Q: What does DFT (r2SCAN) give for an O atom (bonded to 1 In, 1 Ga and 1 Zn; 3.95 Å from the defect) at an O vacancy holding one H (charge -1; as H on metal; the missing O was bonded to 3 In and 1 Ga; nearest metals Zn at 1.4 Å, In at 1.8 Å, In at 2.3 Å, Ga at 3.0 Å and Ga at 3.5 Å) in amorphous InGaZnO4 of low density (5.53 g/cm³) (remark: such values missed their lab check; a learned potential made the glass; metals trap two of the electrons, and in HSE06 such forms are almost never as stable as charge +1; includes a lasting rearrangement of the glass)?
A: The oxygen-17 quadrupolar coupling C_Q is 4.69 MHz and the EFG tensor asymmetry is 0.05.